Simulation summary

Formula & Space group & System & Theory & Remark & on-site IFC of O (softest axis) [eV/Å²] & Intermediate principal on-site spring constant k$_{mid}$ of oxygen [eV/Å²] & Largest eigenvalue of the on-site force-constant matrix of O [eV/Å²] \\
\hline
AlSb & F-43m & interstitial O, neutral & PBEsol & from a small supercell, whose images affect the defect strongly; rough, as an atom is too loosely held to be harmonic & 0.4 & 2.9 & 40.9 \\